Calculated properties

formula, space group, system, method, remark, heat of formation [eV/atom], expt.
TiCoNi2Al2, Amm2, -, PBEsol, doubtful: it includes the strain energy of another functional's geometry, -0.48, -
SnGeO4, R-3m, -, r2SCAN, -, -1.50, -
HfZrNbN₃, "P-3m1, No. 164", -, PBE, doubtful: it includes the strain energy of another functional's geometry, -1.57, -
NaLi₂F₃, "Immm, No. 71", -, PBE, -, -2.82, -
InGaS₃, "R32, No. 155", -, r2SCAN+D3(BJ), doubtful: it includes the strain energy of another functional's geometry, -0.77, -
AgZn₂Sn, "F-43m, No. 216", -, MACE-MPA-0 (machine-learned potential), -, 0.15, -
V2SeS, P-6m2, -, PBE, not the ground state, -0.63, -
anatase HfO2, I41/amd, -, SevenNet-0 (machine-learned potential), -, -3.59, "HfO2 (monoclinic, P21/c): formation enthalpy -1144.7 kJ/mol (298 K)"
α-Ti₃AlC₂, -, -, r2SCAN+SOC, -, -0.93, -
CrB-type CuZr, -, -, LDA, -, -0.16, -
NaLiMnF₄, "P4₁22, No. 91", -, PBE+U, -, -3.01, -
Cs₃CrO₃, "P2₁3, No. 198", -, PBE+U, -, -1.70, -
InGaS₂, "P-3m1, No. 164", -, PBE+D3, -, -0.66, -
ZrCo₆Ge₆, "P6/mmm, No. 191", -, PBE, -, -0.33, -
Sn₄SSe₃, "Pm, No. 6", -, rev-vdW-DF2, -, -0.50, -
TaMoCo₃Ni₃, "Pm, No. 6", -, PET-OMat-S (machine-learned potential), -, -0.18, -
Ga₈P₃As₂Sb₃, "Pm, No. 6", -, SevenNet-0 (machine-learned potential), -, -0.26, -
L12-ordered Fe₃Pd, -, -, PBE, doubtful: it includes the strain energy of another functional's geometry, 0.07, -
Mg4TiSiO8, F-43m, -, LDA, doubtful: it includes the strain energy of another functional's geometry, -3.18, -
RbLiH₂, "P4/mmm, No. 123", -, PBE+SOC, -, -0.09, -
NiCdIn8, C222, -, LDA, doubtful: it includes the strain energy of another functional's geometry, -0.01, -
Pb₇GeO₈, "Cm, No. 8", -, LDA, -, -1.19, -
WPb2, P6222, -, rev-vdW-DF2, doubtful: it includes the strain energy of another functional's geometry, 1.24, -
MgS₂, "R-3m, No. 166", initial symmetry R-3m, PBE, -, -0.84, -
Zr₂WVN₄, "Cm, No. 8", -, WC, doubtful: it includes the strain energy of another functional's geometry, -1.13, -
Pb₆C₅, "C2/m, No. 12", -, PBEsol, -, 1.56, -
CuZn₂O₃, "P3m1, No. 156", -, LDA, doubtful: it includes the strain energy of another functional's geometry, -1.26, -
Gd₂Si₃N₄O₃ melilite, -, -, PBE+U, -, -2.36, -
Ti₂Nb₄C₃, "P-3m1, No. 164", -, PET-OMat-S (machine-learned potential), -, -0.55, -
beta-SrBr2, Fm-3m, -, r2SCAN, -, -2.54, SrBr2 (P4/n): formation enthalpy -716.4 kJ/mol (298 K)
InB₅N₆, "P3m1, No. 156", -, MACE-MPA-0 (machine-learned potential), -, -0.64, -
Ti₄WC₅, "R-3m, No. 166", -, PBE, -, -0.73, -